formula, space group, system, functional, result
RbV3Mo2O14, Cm, -, r2SCAN, B0 39 GPa
SrCsI3, "Cmcm, orthorhombic", start: HSE06, G₀W₀@HSE06 (with r2SCAN's spin-orbit coupling added), "minimum direct G0W0 band gap with spin-orbit coupling (HSE06 starting point) 6.14 eV; Eg^dir − Eg (HSE06+G0W0, with SOC) 0.00 eV"